DFT results

1. Sr4GeTeI2 (space group P2/m): r2SCAN+rVV10 ΔE_f -1.51 eV/atom
2. BiCdSe2Br (space group Pnma): r2SCAN+rVV10 shifted to the HSE06 gap theoretical absorption onset energy minus bandgap 0.23 eV, photon energy hν at the 10 per micron onset of direct absorption 2.67 eV, 589 nm absorption coefficient due to k-conserving transitions 0.00 per μm, η_max of an ideal 0.5 μm thick solar cell (direct transitions only) 13.1 %
3. RbBiClF3 (space group C2/m): r2SCAN shifted to the HSE06 gap + spin-orbit coupling photon energy hν at the 1 per micron onset of direct absorption 4.77 eV, theoretical absorption onset energy minus bandgap 0.07 eV, photon energy hν at the 10 per micron onset of direct absorption 4.80 eV, 589 nm absorption coefficient due to k-conserving transitions 0.00 per μm, η_max of an ideal 0.5 μm thick solar cell (direct transitions only) 0.0 %
4. Tl3AgBe2F8 (space group P-3m1): r2SCAN meta-GGA minimum beryllium–fluorine bond distance d_min 1.53 Å, minimum silver–fluorine bond distance d_min 2.46 Å, minimum thallium–fluorine bond distance d_min 2.54 Å